We ran PBEsol on a neutral Bi_Au center in CaAuBi2 in P4/nmm, No. 129 (32 atoms per supercell) and found that its density of states within about 0.4 eV of the Fermi level is 0.507 states/eV per atom.
When InGa3As3Sb in R3m, No. 160 is calculated with BEEF-vdW, the density of states within about 0.4 eV of the Fermi level is 0.090 states/eV per atom.
When a Mg_Cu center in Cu2HgGeS2Te2 in Fmm2, No. 42 (1 in every 8 substituted) is calculated with r2SCAN+SOC, the density of states within about 0.4 eV of the Fermi level is 0.146 states/eV per atom.
We ran HSE06 on Pb substituting for In (site 1 of 2) in Sr9In3O2 in P-3 (1 in 9) and found that its density of states within about 0.4 eV of the Fermi level is 0.653 states/eV per atom.
When V3Cu in Pm-3n, No. 223 is calculated with PBEsol, the density of states within about 0.4 eV of the Fermi level is 1.358 states/eV per atom, the spin polarisation near the Fermi level is 4.49 % and the largest spin moment on one atom is 0.181 μB.
We ran BEEF-vdW on a Ca_Y center in YRuCu in C2/m, No. 12 (1 in every 12 substituted) and found that its density of states within about 0.4 eV of the Fermi level is 0.663 states/eV per atom.
When L12 TiPd3 is calculated with PBEsol, the density of states within about 0.4 eV of the Fermi level is 0.865 states/eV per atom.
When Ge substituting for C (site 2 of 6) in Ta3TiV2C6 in P3m1 (1 in 24) is calculated with optB86b-vdW (remark: doubtful: the cells may differ in a second way, such as a distortion that only some of them made, so their differences needn't come from the stated change), the density of states within about 0.4 eV of the Fermi level is 0.393 states/eV per atom.
We ran HSE06 on a neutral V_Br center in La5Sn3Br in P63/mcm, No. 193 (36 atoms per supercell) and found that its density of states within about 0.4 eV of the Fermi level is 0.686 states/eV per atom.
When a Pd_Pt center (next to 6 Cu, 2 In and 4 Pt) in Pt3Cu2In in C2/m, No. 12 (1 in every 18 substituted) is calculated with PBEsol, the density of states within about 0.4 eV of the Fermi level is 0.410 states/eV per atom.
We ran r2SCAN on an Ir_Pt center in Ti3Pt in Pm-3n, No. 223 (1 in every 8 substituted) and found that its density of states within about 0.4 eV of the Fermi level is 1.173 states/eV per atom.
We ran r2SCAN on a neutral V_Pd center (next to 4 La and 8 Pd) in LaPd6Te2 in Cm, No. 8 (36 atoms per supercell) and found that its density of states within about 0.4 eV of the Fermi level is 0.484 states/eV per atom.
When TaRhP in Pnma, No. 62 is calculated with HSE06, the density of states within about 0.4 eV of the Fermi level is 0.424 states/eV per atom.
We ran r2SCAN on a neutral H_i center in La2CoNiN in P4/mmm, No. 123 (30 atoms per supercell) (remark: doubtful: the cells may differ in a second way, such as a distortion that only some of them made, so their differences needn't come from the stated change) and found that its density of states within about 0.4 eV of the Fermi level is 0.625 states/eV per atom.
When Ta3Nb2C2N3 in P3m1 is calculated with LDA, the density of states within about 0.4 eV of the Fermi level is 0.450 states/eV per atom.
We ran HSE06 on a neutral V_N center in filled beta-manganese Mo3Co2N (24 atoms per supercell) and found that its density of states within about 0.4 eV of the Fermi level is 0.439 states/eV per atom, its spin polarisation near the Fermi level is -2.50 %, its net spin moment of the cell is 15.69 μB and its largest spin moment on one atom is 2.158 μB.